[SOGGA11] Ba1 Cd1 Ga2 Li1 (space group C2, monoclinic): density of electronic states g(E) within roughly 0.4 eV on either side of the Fermi level = 0.585 states/eV per atom
[vdW-DF2] C2 Ce1, (110)-oriented film, about 10 Å thick, with strontium in place of the outermost cerium: density of electronic states g(E) within roughly 0.2 eV on either side of the Fermi level = 1.041 states/eV per atom, spin polarisation in the vicinity of the Fermi level = 49.09 %, largest single-site spin moment (m_max) = 0.440 μ_B
[HSE06 hybrid DFT] Hf6 In1 Pb1 Zn4 (space group I4/mmm, tetragonal): formation enthalpy = -0.11 eV/atom
[DFT (PBEsol)] YCu2BiO2Se2 (space group P4mm), S substituting for Se (site 1 of 2), 1 in 8: theoretical widest DOS gap near the Fermi level EF = 0.577 eV, theoretical HOMO-LUMO gap = 0.577 eV
[DFT (PBEsol)] F7 In3 Se1, substitutional chlorine impurity at the fluorine site (site 1 of 3) in a sheet, substitution level 1/21 (remark: doubtful): ionization potential (IP) = 7.57 eV
[MACE-MPA-0 (machine-learned potential)] KRbSn2O3 (space group R-3m): formation enthalpy = -1.55 eV/atom
[r2SCAN meta-GGA] C2 Nb2 Ta1 (space group R-3m, rhombohedral), substitutional vanadium impurity at the niobium site, substitution level 1/14: unit-cell parameter a = 3.143 Å, c-axis length = 22.39 Å, mean dopant-site bond length (CN = 3) = 2.067 Å, relative change in volume per atom = -0.909 %
[r2SCAN meta-GGA] Hf2 Si4 Ti3 (space group P2_1/c, monoclinic), substitutional scandium impurity at the hafnium site, substitution level 1/8: unit-cell parameter a = 6.789 Å, unit-cell edge length b = 6.785 Å, c-axis length = 6.599 Å, mean dopant-site bond length (CN = 7) = 2.815 Å, relative change in volume per atom = 0.376 %
[HSE06 hybrid DFT] As3 Ga5 P2 Sb1 Si1 (space group P1, triclinic), near configuration (remark: doubtful: it includes the strain energy of another functional's geometry): pair binding energy (negative = bound) = -0.121 eV
[r2SCAN meta-GGA] ordered In0.5Ga0.5P0.25Sb0.75 (space group R-3m, rhombohedral), neutral indium self-interstitial, 32-atom supercell: greatest distance moved by any host atom = 3.375 Å
[rev-vdW-DF2] Hf3S2Se2Te2 (space group C2), sheet, 1 layer: electron affinity = 5.11 eV
[HSE06 hybrid DFT] Pb3 S1 Te2 (space group C2/m, monoclinic): unit-cell parameter a = 7.778 Å, unit-cell edge length b = 13.46 Å, c-axis length = 4.456 Å, ρ = 7.894 g/cm³, avg. NN distance rNN = 3.101 Å, mean Te–neighbor distance (6 nearest neighbors) = 3.230 Å
[HSE06 hybrid DFT] Au2 P1 Rb1 Se4 (space group I222, orthorhombic), (010) surface, 12.0 Å thick film: ionization potential (IP) = 5.86 eV
[r2SCAN+rVV10] Co14 Ir1 Ni1 (space group P4/mmm, tetragonal): density of electronic states g(E) within roughly 0.4 eV on either side of the Fermi level = 0.805 states/eV per atom, spin polarisation in the vicinity of the Fermi level = -65.44 %, largest single-site spin moment (m_max) = 2.004 μ_B
[DFT (PBEsol)] In1 S6 Ti3 (space group R-3, rhombohedral): incompressibility = 26 GPa
[DFT-LDA] Ba2TeH2 (space group I4/mmm): theoretical band gap Eg = 1.49 eV